DFT results

When As substituting for Si in ordered ZnGe0.5Si0.5P2 (space group #82) is calculated with r²SCAN with HSE06 band edges, the transition level ε(+/0) measured from the VBM is 1.38 eV, the transition level ε(+/0) measured down from the CBM is 0.50 eV, the transition level ε(0/−) measured from the VBM is 1.80 eV and the transition level ε(0/−) measured down from the CBM is 0.09 eV.

We ran r²SCAN with HSE06 band edges on O substituting for N in α-strontium cyanamide (space group #62) (site 4c at 0.42 0.25 0.32) and found that its transition level ε(+/0) measured from the VBM is 3.10 eV, its transition level ε(+/0) measured down from the CBM is 1.74 eV, its transition level ε(0/−) measured from the VBM is 3.30 eV and its transition level ε(0/−) measured down from the CBM is 1.54 eV.

When a vacant Se site in GeSb4Se7 (space group #164) (site 2d at 1/3 2/3 0.65) is calculated with r²SCAN+rVV10 with HSE06 band edges (remark: further charges may be stable), the transition level ε(2+/0) measured from the VBM is 0.25 eV and the transition level ε(2+/0) measured down from the CBM is 0.14 eV.

When Li substituting for Zn in AgZn2GaSe4 (space group #121) is calculated with r²SCAN with HSE06 band edges, the transition level ε(0/−) measured from the VBM is 0.06 eV and the transition level ε(0/−) measured down from the CBM is 1.77 eV.

When Ti vacancy in karrooite (MgTi2O5) (space group Cmcm) is calculated with DFT-HSE06 (remark: further charges may be stable), the transition level ε(2+/+) measured from the VBM is 0.75 eV, the transition level ε(2+/+) measured down from the CBM is 3.73 eV, the transition level ε(+/0) measured from the VBM is 1.29 eV, the transition level ε(+/0) measured down from the CBM is 3.19 eV, the transition level ε(0/−) measured from the VBM is 1.72 eV and the transition level ε(0/−) measured down from the CBM is 2.76 eV.

We ran r²SCAN+rVV10 with HSE06 band edges on Tb on Ca's site in BaCaMgAsP (space group Cmc21) (remark: further charges may be stable; 4f levels left out) and found that its transition level ε(+/0) measured from the VBM is 1.29 eV and its transition level ε(+/0) measured down from the CBM is 0.02 eV.

When Cl on O's site next to Ta on Zr's site in monoclinic ZrO2 (space group P21/c) is calculated with DFT-r2SCAN, the transition level ε(4+/2+) measured from the VBM is -0.32 eV, the transition level ε(2+/+) measured from the VBM is 3.40 eV, the transition level ε(+/0) measured from the VBM is 3.77 eV and the transition level ε(0/2−) measured from the VBM is 4.27 eV.

We ran DFT-HSE06 on a complex of Sn substituting for Ga and Cu substituting for Ga in zinc-blende gallium arsenide (remark: at or just beyond a band edge in HSE06) and found that its transition level ε(+/0) measured from the VBM is -0.02 eV and its transition level ε(+/0) measured down from the CBM is 1.37 eV.

When interstitial H in Bi3In5S12 (space group C2/m) is calculated with DD-RSH-CAM, the transition level ε(+/−) measured from the VBM is 2.13 eV and the transition level ε(+/−) measured down from the CBM is 0.11 eV.

We ran DFT-r2SCAN on a complex of vanadium substituting for Si and Ge substituting for Si in 4H-silicon carbide (space group #186) and found that its transition level ε(+/0) measured from the VBM is 1.00 eV and its transition level ε(0/−) measured from the VBM is 1.80 eV.

When P substituting for Si in wurtz-stannite Cu2CdSiS4 is calculated with r²SCAN with HSE06 band edges (remark: further charges may be stable), the transition level ε(+/−) measured from the VBM is 1.69 eV and the transition level ε(+/−) measured down from the CBM is 0.64 eV.

When W substituting for In in IGZO (space group #10) (an ordered alloy) is calculated with DFT-HSE06, the transition level ε(2+/+) measured from the VBM is 2.59 eV and the transition level ε(2+/+) measured down from the CBM is 0.39 eV.

We ran DFT-HSE06 on Si on As's site in CaHAsO4·H2O (space group Pbcn) and found that its transition level ε(0/−) measured from the VBM is 1.45 eV and its transition level ε(0/−) measured down from the CBM is 4.83 eV.

We ran DFT-HSE06 on Ni substituting for Cu in Cu2AlBS4 (space group #82) (site 2c at 0 0.5 0.25) and found that its transition level ε(+/0) measured from the VBM is 0.40 eV, its transition level ε(+/0) measured down from the CBM is 2.61 eV, its transition level ε(0/−) measured from the VBM is 2.68 eV and its transition level ε(0/−) measured down from the CBM is 0.33 eV.

When Nb substituting for Zr in zirconium oxysulfide (space group #198) is calculated with DFT-HSE06, the transition level ε(+/0) measured from the VBM is 2.08 eV, the transition level ε(+/0) measured down from the CBM is 1.46 eV, the transition level ε(0/−) measured from the VBM is 2.57 eV and the transition level ε(0/−) measured down from the CBM is 0.97 eV.

When O substituting for P in ordered Cd0.5Zn0.5SiP2 (space group #82) is calculated with r²SCAN with HSE06 band edges, the transition level ε(+/−) measured from the VBM is 1.55 eV and the transition level ε(+/−) measured down from the CBM is 0.58 eV.

We ran DFT-r2SCAN on a complex of substitutional Sn and substitutional O in diamond (carbon) and found that its transition level ε(2+/+) measured from the VBM is -0.43 eV, its transition level ε(+/0) measured from the VBM is 1.13 eV, its transition level ε(0/−) measured from the VBM is 2.74 eV and its transition level ε(−/2−) measured from the VBM is 3.83 eV.

When interstitial H in LiSi2N3 (space group Cmc21) is calculated with r²SCAN with HSE06 band edges, the transition level ε(+/−) measured from the VBM is 3.85 eV and the transition level ε(+/−) measured down from the CBM is 2.65 eV.

When Dy substituting for Ba in Dion–Jacobson layered perovskite CsBa2Ta3O10 is calculated with r²SCAN with HSE06 band edges (remark: 4f levels left out), the transition level ε(+/0) measured from the VBM is 3.37 eV and the transition level ε(+/0) measured down from the CBM is 0.01 eV.

When interstitial H in ZrTiO4 (space group P2/c) is calculated with DFT-HSE06, the transition level ε(+/0) measured from the VBM is 4.03 eV, the transition level ε(+/0) measured down from the CBM is 0.71 eV, the transition level ε(0/−) measured from the VBM is 4.24 eV and the transition level ε(0/−) measured down from the CBM is 0.51 eV.

We ran r²SCAN with HSE06 band edges on B vacancy in LuBi(BO3)2 (space group R-3) and found that its transition level ε(0/−) measured from the VBM is 1.47 eV, its transition level ε(0/−) measured down from the CBM is 3.77 eV, its transition level ε(−/3−) measured from the VBM is 1.80 eV and its transition level ε(−/3−) measured down from the CBM is 3.45 eV.

When Fe substituting for K in cubic cesium potassium antimonide is calculated with DFT-HSE06 (remark: further charges may be stable), the transition level ε(+/−) measured from the VBM is 1.04 eV and the transition level ε(+/−) measured down from the CBM is 0.73 eV.

We ran DFT-HSE06 on C substituting for As in BeSiAsP (space group #9) and found that its transition level ε(0/−) measured from the VBM is 0.05 eV and its transition level ε(0/−) measured down from the CBM is 1.66 eV.

We ran DFT-HSE06 on F on O's site next to interstitial O in HfO2 (space group Pca21) (remark: the host may rearrange around F_O–O_i(+1); F_O–O_i(-1) has rearranged away from the named sites) and found that its transition level ε(+/−) measured from the VBM is 1.90 eV and its transition level ε(+/−) measured down from the CBM is 4.19 eV.